DFT results

## WNb2CN2 (space group P-6m2)
PBEsol results
average DOS within approximately ±0.2 eV of the Fermi level: 0.269 states/eV per atom
Voigt–Reuss–Hill shear modulus: 206.8 GPa
aggregate Young's modulus Y (VRH): 515.4 GPa
C11: 589.8 GPa
C12: 245.4 GPa
C13: 161.4 GPa

## rhombohedral Sb (space group R-3m), under biaxial strain of +2% in the (10-10) plane
r2SCAN results
remark: doubtful
average DOS within approximately ±0.2 eV of the Fermi level: 0.065 states/eV per atom
Drude plasma energy ħω_p averaged over directions: 1.778 eV
orientationally averaged ρλ figure of merit: 127.0 10⁻¹⁶ Ω m²